Computed values

Formula	Space group	System	Functional	Remark	Result
SbTeSe4	P-1	-	r²SCAN+rVV10	-	G 15 GPa; E 37 GPa
Ag2GaAlTe4	I-4	-	r²SCAN+rVV10	-	enthalpy of formation -0.35 eV/atom
Zn2Te3O8	C2/c	-	r2SCAN	-	volumetric mass density 5.55 g/cm^3; ΔE vs. competing phases -16 meV/atom; cohesive energy Ec 3.77 eV/atom
Li2Pb2S3	R-3m	-	HSE06+D3	-	enthalpy of formation -0.98 eV/atom
SrMg6Sn2 (112) surface	P4/mmm	-	r2SCAN	on (112), next to Mg, Sn and Sr	kinetic barrier to dissociative adsorption of H2 gas with the r2SCAN meta-GGA 0.52 eV; activation barrier Ea for H2(ads) dissociation calculated with the r2SCAN functional 0.62 eV; H2 dissociation TS energy (r2SCAN) 0.52 eV; E_ads(dissociated H2, adjacent fragments, r2SCAN) -0.06 eV
Ba24CoSn7O40	I-4	-	r2SCAN	-	G 30 GPa; E 74 GPa
CaLa2S4	I-42d	-	r²SCAN+rVV10	-	magnetization M 0.00 μB per atom
GaAl2N3	Cm	-	HSE06	-	mean atomic volume 10.7 Å³ per atom
Ta5NbC6	C2/m	neutral C vacancy defect (VC)	r2SCAN	-	vacancy-induced change in total magnetic moment 0.00 Bohr magnetons
Cu3NbSe2S2 (010) surface	Cmm2	-	r2SCAN	-	surface energy σ 0.64 J/m^2
TiTaSe4	P2/m	-	r²SCAN+D4	-	G 26 GPa; E 64 GPa
Cd2TeSe	P-4m2	-	HSE06+D3	-	mean atomic volume 30.5 Å³ per atom